Computed values

r²SCAN+rVV10 run on Al₂Zn₂PN₅ [#1] finished: density = 4.58 g/cm³, energy above competing phases = -20 meV/atom, cohesive energy = 4.89 eV/atom
r²SCAN+rVV10 run on palladium dioxide (PdO₂) [#164] finished: density = 6.89 g/cm³, energy above competing phases = 32 meV/atom, cohesive energy = 3.85 eV/atom; vs measured: PdO2 (rutile, P42/mnm): density = 7.44 g/cm³ (powder, pycnometric)
r²SCAN+U run on Y2Co2O7 [Fd-3m] finished: density = 5.70 g/cm³, energy above competing phases = 56 meV/atom
DFT-r2SCAN run on V₄Si [#15] finished: density = 5.98 g/cm³, energy above competing phases = 0 meV/atom, cohesive energy = 5.09 eV/atom, states at Fermi level = 1.26 per eV per atom
r²SCAN+U run on TiFeO₃F [#4] finished: density = 4.37 g/cm³, energy above competing phases = 16 meV/atom; vs measured: TiFeO3F (rutile, P42/mnm): density = 4.39 g/cm³ (X-ray density, X-ray cell)
r²SCAN+U run on PdCuO₂ [#141] finished: density = 7.18 g/cm³
r²SCAN+rVV10 run on RuSF₂ [#4] finished: density = 5.04 g/cm³, energy above competing phases = 117 meV/atom, cohesive energy = 4.26 eV/atom, states at Fermi level = 0.09 per eV per atom
DFT-r2SCAN run on LiBa₂AlB₂F₁₄ [#146] finished: density = 3.75 g/cm³, energy above competing phases = 8 meV/atom, cohesive energy = 5.36 eV/atom
DFT-r2SCAN run on Li₄OCl₂ [#139] finished: density = 2.06 g/cm³, energy above competing phases = 14 meV/atom, cohesive energy = 3.70 eV/atom
r²SCAN+rVV10 run on Sn₂TiAs₄ [#156] finished: density = 6.39 g/cm³, energy above competing phases = 68 meV/atom, cohesive energy = 3.74 eV/atom, states at Fermi level = 0.37 per eV per atom
DFT-r2SCAN run on Rh₅V₃Ba [#12] finished: density = 7.99 g/cm³, energy above competing phases = 65 meV/atom, cohesive energy = 5.14 eV/atom, states at Fermi level = 0.63 per eV per atom
DFT-r2SCAN run on Al₂Co₄SrGe₂ [#123] finished: density = 6.51 g/cm³, cohesive energy = 4.32 eV/atom, states at Fermi level = 0.394 per eV per atom